DFT results

With DFT-PBEsol, we obtain for the (100) surface of AgAl (C2/m) (12.2 Å film) a density of electronic states g(E) within roughly 0.2 eV on either side of the Fermi level of 0.397 states/eV per atom.
With TASK, we obtain for tetragonal Co5Mn (P4/mmm) a density of electronic states g(E) within roughly 0.2 eV on either side of the Fermi level of 0.718 states/eV per atom, a spin polarisation in the vicinity of the Fermi level of -66.33 % and a maximum atom-resolved spin moment of 3.366 μB.
Calculations on the (010) surface of Ca7Pd2Au2 (Imm2) (15.2 Å film) with hybrid DFT (HSE06) yield a density of electronic states g(E) within roughly 0.2 eV on either side of the Fermi level of 0.484 states/eV per atom.
Calculations on a slab cut parallel to the (010) plane of GaIrLaY (around 10 Å in thickness, indices relative to the ordered structure's axes) with HISS+SOC yield a density of electronic states g(E) within roughly 0.2 eV on either side of the Fermi level of 0.562 states/eV per atom.
With OFR2, we obtain for tetragonal CHfNZr (I-4m2) a density of electronic states g(E) within roughly 0.2 eV on either side of the Fermi level of 0.232 states/eV per atom.
With DFT-PBEsol, we obtain for tetragonal NSc2Sn2Ti2 (I4/mmm) a density of electronic states g(E) within roughly 0.2 eV on either side of the Fermi level of 0.741 states/eV per atom.
With DFT (r2SCAN), we obtain for the (1 0 0) surface of tetragonal CaSbSc (I4/mmm) (4.5 Å thick layer) a density of electronic states g(E) within roughly 0.2 eV on either side of the Fermi level of 1.930 states/eV per atom.
Calculations on the (10-10) surface of rhombohedral La2Sc (R32) (7.1 Å thick layer) with r2SCAN+SOC yield a density of electronic states g(E) within roughly 0.2 eV on either side of the Fermi level of 1.622 states/eV per atom.